## diamond cubic elemental silicon [Fd-3m], point defect Co_i, charge 0, spin 1/2, about D3d symmetry, nucleus: Co with 6 Si at 2.33 Å, part of the defect and with the most spin
HSE06 results
remark: not checked against measurements; not HSE06's ground state
⁵⁹Co nuclear quadrupole coupling constant: 205 MHz
quadrupolar asymmetry parameter ηQ: 0.00

## decomposition of adsorbed CH3CO to adsorbed CH3 and adsorbed CO on the Ir(100) surface
RPBE//rev-vdW-DF2 results
remark: not checked against measurements
ΔrE for separately adsorbed species: -0.64 eV

## baddeleyite-type hafnium(IV) oxide, (S_O + F_O) complex, lowest-energy structure taken separately for each charge
r2SCAN results
remark: the pair may not be bound; not checked against measurements
relaxation volume ΔV_rel of the +3 charge state, Fermi energy at the valence band edge: 7.9 Å³
trace of the relaxation volume tensor for q = +3, EF at the CBM: 10.5 Å³
dΔE_f/dε for (001) in-plane biaxial strain (positive in tension), q = +3, εF = 0 at the VBM: -191 meV/%
formation energy strain slope, uniaxial tension ∥ [100], q = +3, EF − E_VBM = 0: 10 meV/%

## α-cristobalite SiO2(101) with 4.9 single Si-OH groups per nm², reaction O-Cr(C5H5)* + H2O → O-Cr(OH)* + CpH (co-reactant's ligand exchange; following O-H* + CrCp2 → O-Cr(C5H5)* + CpH; the grafted Cr is bonded to one O and one OH of the surface), slab model with a 1.63 nm² lateral cell
r²SCAN+rVV10 results
bond distance of the new Cr-O bond in the product state: 1.90 Å
bond distance of the new H-O bond in the product state: 1.00 Å

## bare Si0.5Ge0.5(100) slab with surface dimers buckled in a p(2 × 2) pattern, surface Ge atom (bonded to 3 Si, and to Ga of the adsorbate; 0.3 Å below the adsorbate-free surface's top heavy atom) beside reacted GaMe3 (split into C2H6Ga (on Ge) and CH3 (on Si)), coverage 0.82 × 10¹⁴ cm⁻²
r²SCAN+rVV10 results
remark: one random arrangement of the alloy; other products may be lower
minimum Ge–Si bond length: 2.41 Å
maximum Ge–Si bond length: 2.46 Å
Ge(surface)-Ga(adsorbate) bond distance: 2.41 Å

## cubic Y2O3 [Ia-3], Hf on Y's site next to Si on Y's site, charge -2, on the Y site with 6 O at 2.25 to 2.33 Å and the Y site with 6 O at 2.28 Å
r2SCAN results
remark: such values missed their lab check
ΔEB(O 1s) w.r.t. perfect bulk (initial-state approx., 1 atom, 2.0 Å from defect center): -1.05 eV
ΔEB(O 1s) w.r.t. perfect bulk (initial-state approx., 1 atom, 2.1 Å from defect center): -0.64 eV
ΔEB(O 1s) w.r.t. perfect bulk (initial-state approx., 1 atom, 2.3 Å from defect center): 0.17 eV
initial-state O 1s core-level binding energy shift relative to pristine bulk for an atom 3.2 Å from the defect center (3rd highest value among 3 inequivalent site types at that distance): -1.15 eV
oxygen 1s initial-state chemical shift in binding energy, referenced to the perfect lattice, for the atom with the 2nd highest value among 3 distinct kinds lying 3.2 Å from the centre of the defect: -0.18 eV
O 1s binding energy shift from the defect-free crystal in the initial-state approximation, for one atom 3.2 Å from the defect centre (highest value of 3 site types at this distance): 0.05 eV

## a-Si2N2O terminated by NH2 (1.7 nm⁻²), OH (3.4 nm⁻²) and NH (3.4 nm⁻²), O atom (bonded to N of the surface) of reacted O2 (split into O (on N) and O (on Si)), coverage 0.85 × 10¹⁴ cm⁻²
HSE06 ΔSCF on r²SCAN+rVV10 geometries results
remark: its lab check passed, but had no case like this; one small patch, and a learned potential made the glass; the surface is metastable, as it has a lower form; other products may be lower; less sure, as electrons probably drifted into a level that the hole pulls down
O 1s BE (vs. E_vac of the adsorbate-free surface, one-point calibration to experiment): 538.31 eV
O 1s core-level shift with respect to the substrate line: 1.99 eV

## wet-etch step in which aqueous HF2⁻ breaks the Ga-N bond of the GaN cluster model Ga(OH)F(H2O)-NHGa(OH)2(H2O), 3 added explicit waters, c(etchant) = 1 mol/L, via initial addition of the new group to the metal
r²SCAN-D4/SMD//B3LYP-D4 results
remark: this method missed its lab check; includes the metal's uptake of water; the metal may hold too few waters; forms with a further bridge, which can be much lower, were left out
G(reactant complex) − G(separated reactants) at 25 °C: -7.9 kJ mol⁻¹
activation free energy from the separated reactants to the first transition state (Ga–F bond formation) at 25 °C: -0.4 kJ mol⁻¹
Gibbs energy change at 25 °C from the separated reactants to the first intermediate (bond uncleaved, metal bearing a new group other than water): -40.4 kJ mol⁻¹
ΔG(separated reactants → transition state 2) for forming the Ga–F bond at 25 °C: -15.5 kJ mol⁻¹
ΔG(IM2) relative to isolated reactants (bond unbroken, new metal-bound group other than H₂O, T = 25 °C): -46.5 kJ mol⁻¹
Gibbs energy of the third activated complex (breaking of the Ga-N bond and transfer of H) minus that of the separated reactants at 25 °C: 19.1 kJ mol⁻¹